First-principles data

We ran PBE0-D3(BJ)//ωB97X-D3(BJ) on the gas-phase ion-pair formation e⁻ + Co(MeCp)H → CoH⁺ + MeCp⁻ + e⁻ (remark: not checked against measurements) and found that its thermochemical onset at 0 K is 9.58 eV.